Computed values

DFT (PBEsol) run on AuSbSn (P3m1), at 1.5 gigapascals finished: electronic density of states near the Fermi level (within about 0.2 eV) = 0.429 states/eV per atom, mean Fermi speed = 11.41 10⁵ m/s
DFT (PBEsol) run on Ca3NBi (P63/mmc) (remark: without LO-TO splitting) finished: highest phonon wavenumber at q = 0 (without LO–TO splitting) = 590 cm^-1
r2SCAN meta-GGA run on C4Hf3Zr (Pm-3m) finished: ρ(300 K) = 16.1 μΩ-cm
r2SCAN+D4 run on F8MgZn3 (Immm) finished: calculated direct gap Eg,dir = 5.026 eV
rMS-RPBEl run on Au2Br3Cl2Cs3 (I4/mmm) finished: harmonic mean of the directional hole effective masses = 2.165 m0
DFT (PBEsol) run on Ge6MoWCo4 (I4/mmm) finished: ΔEf = 0.02 eV atom⁻¹
r2SCAN meta-GGA run on hexagonal InNi3 finished: net magnetization = 0.21 μB/atom
vdW-DF3-opt1 run on Au6CuZn2 (P-1) finished: cell volume per atom = 15.9 A^3/atom
DFT (PBEsol) run on Nb5Ru (Cmmm) finished: ΔEf = -0.15 eV atom⁻¹
DFT-LDA run on AlGa3Se6 (Cm) finished: ΔEf = -0.60 eV atom⁻¹
DFT (PBEsol) run on CdPb3Se4 (C2/m) (remark: without LO-TO splitting) finished: highest phonon wavenumber at q = 0 (without LO–TO splitting) = 150 cm^-1
HSE06 hybrid DFT run on MgZn2Zr (P4/mmm) finished: min. optical phonon freq. at Γ (imag. as negative) = 127.1 cm^-1
r2SCAN meta-GGA run on AlBiF6 (R-3), at 16 gigapascals (remark: without LO-TO splitting) finished: highest phonon wavenumber at q = 0 (without LO–TO splitting) = 659 cm^-1
r2SCAN meta-GGA run on HgLi2Se3SnTe (Cm) finished: calculated band-gap energy = 1.00 eV
MS1 run on thortveitite-type scandium pyrogermanate (C2/m), (100)-plane biaxial strain: -0.75% finished: E_strain = 1.362 meV per atom, average in-plane stress (σxx + σyy)/2 (tensile > 0) = -1.609 GPa
DFT (PBEsol) run on Cs2MgGeCl6 (Fm-3m) finished: cell volume per atom = 27.1 A^3/atom